First-principles data

Crystal & Symmetry & System & Theory & Remark & Result \\
\hline
CaSn₂ & P3̄m1 & [112̄0] axis strained uniaxially by +4.5% & HISS & - & energy relative to the unstrained cell 9.005 meV/atom; uniaxial stress, positive in tension 2.090 GPa \\
Cu₂SnS₃ & Imm2 & (001) biaxial strain, ε∥ = +2%, ε⊥ = 0 & HISS & - & energy relative to the unstrained cell 7.334 meV/atom; mean in-plane stress, positive in tension 2.812 GPa \\
TeS₂ & P3̄m1 & (0001) biaxial strain, ε∥ = +3%, ε⊥ = 0 & rev-vdW-DF2 & - & energy relative to the unstrained cell 15.54 meV/atom; mean in-plane stress, positive in tension 3.204 GPa \\
K2MgH3F & Immm & +1% biaxial strain in the (001) plane & PET-MAD-S 1.6 (machine-learned potential) & - & energy relative to the unstrained cell 0.689 meV/atom; mean in-plane stress, positive in tension 0.701 GPa \\
ZrSiC₂ & P3m1 & -2.4% (0001) biaxial strain & DFT (r2SCAN) & - & energy relative to the unstrained cell 12.47 meV/atom; mean in-plane stress, positive in tension -6.458 GPa \\
HfNi₅ & Cmmm & -3% (100) biaxial strain & DFT (r2SCAN) & - & energy relative to the unstrained cell 18.38 meV/atom; mean in-plane stress, positive in tension -8.927 GPa \\
B2 IrAl & Pm-3m & +0.75% biaxial strain in the (110) plane & MACE-MPA-0 (machine-learned potential) & - & energy relative to the unstrained cell 2.058 meV/atom; mean in-plane stress, positive in tension 3.155 GPa \\
Ti₂GaGe₃ & Amm2 & +2.4% (001) biaxial strain & HSEsol & - & energy relative to the unstrained cell 16.85 meV/atom; mean in-plane stress, positive in tension 7.048 GPa \\
In₃GaSe₄ & R3m & [112̄0] axis strained uniaxially by +1.6% & r²SCAN+D3(BJ)-ATM & - & energy relative to the unstrained cell 1.422 meV/atom; uniaxial stress, positive in tension 0.989 GPa \\
Mg₄ZnO₅ & Immm & (010) biaxial strain, ε∥ = -3%, ε⊥ = 0 & DFT (PBEsol) & - & energy relative to the unstrained cell 24.00 meV/atom; mean in-plane stress, positive in tension -14.43 GPa \\
In₂SnPb & I4̄m2 & +2% uniaxial deformation along [010], cell otherwise fixed & PET-OMAD-S (machine-learned potential) & doubtful: it relaxed to a cell whose proportions differ from the given one's by over 8% & energy relative to the unstrained cell 1.923 meV/atom; uniaxial stress, positive in tension 1.095 GPa \\
YScO₄ & Cm & (010) biaxial strain, ε∥ = +2%, ε⊥ = 0 & DFT (PBEsol) & - & energy relative to the unstrained cell 10.39 meV/atom; mean in-plane stress, positive in tension 6.946 GPa \\
Zr₂CoNi & P2₁/m & +1% (001) biaxial strain & EAM (force field) & doubtful: it relaxed to a cell whose proportions differ from the given one's by over 8% & energy relative to the unstrained cell 1.104 meV/atom; mean in-plane stress, positive in tension 1.120 GPa \\
Ga2SeS & R3m & -1% uniaxial strain along [1-100] & DFT (LDA) & - & energy relative to the unstrained cell 0.691 meV/atom; uniaxial stress, positive in tension -1.031 GPa \\
BaSr₂CaO₄ & Cmmm & (001) biaxial strain, ε∥ = -2.4%, ε⊥ = 0 & MS2 & - & energy relative to the unstrained cell 14.91 meV/atom; mean in-plane stress, positive in tension -5.866 GPa \\
CaCd₂Zn₂Te₅ & R3m & [0001] axis strained uniaxially by +1.5% & r²SCAN+rVV10 & - & energy relative to the unstrained cell 1.418 meV/atom; uniaxial stress, positive in tension 0.913 GPa \\
MgV₂O₆ & C2/m & +1.6% (001) biaxial strain & DFT (PBEsol) & doubtful: this method may have relaxed the cell to another structure than the given one & energy relative to the unstrained cell 1.048 meV/atom; mean in-plane stress, positive in tension 0.851 GPa \\
HfAg₅ & P4/mmm & (001) biaxial strain, ε∥ = +2%, ε⊥ = 0 & MACE-MPA-0 (machine-learned potential) & - & energy relative to the unstrained cell 7.432 meV/atom; mean in-plane stress, positive in tension 3.019 GPa \\
In₃Ga₂AsSb₄ & R3m & -2.25% uniaxial deformation along [0001], cell otherwise fixed & DFT (LDA) & - & energy relative to the unstrained cell 4.788 meV/atom; uniaxial stress, positive in tension -2.309 GPa \\
Ga₄C₃ & R3̄m & -1.6% (0001) biaxial strain & PET-OMat-S (machine-learned potential) & - & energy relative to the unstrained cell 7.541 meV/atom; mean in-plane stress, positive in tension -6.128 GPa \\
MgPb₃SnS₅ & R3m & -3.6% uniaxial deformation along [0001], cell otherwise fixed & DFT (r2SCAN) & - & energy relative to the unstrained cell 9.978 meV/atom; uniaxial stress, positive in tension -3.674 GPa \\
ScGeSbTe₄ & R3m & (0001) biaxial strain, ε∥ = +3%, ε⊥ = 0 & rVV10 & - & energy relative to the unstrained cell 14.99 meV/atom; mean in-plane stress, positive in tension 2.413 GPa \\
RuIn₃ & P4₂/mnm & +1.2% (110) biaxial strain & DFT (r2SCAN) & - & energy relative to the unstrained cell 3.503 meV/atom; mean in-plane stress, positive in tension 2.043 GPa \\
RbTlCuAuI₄ & C2 & +1% uniaxial deformation along [100], cell otherwise fixed & PET-OMat-S (machine-learned potential) & - & energy relative to the unstrained cell 0.206 meV/atom; uniaxial stress, positive in tension 0.147 GPa \\